{"compound": "NiSbSe4", "space_group": "P2/m", "system": "+0.75% biaxial strain in the (001) plane", "method": "revPBE", "calculated band-gap energy [eV]": 0.00}
{"compound": "pyrite-type platinum diphosphide", "method": "HSE06@PBE", "calculated band-gap energy [eV]": 1.69}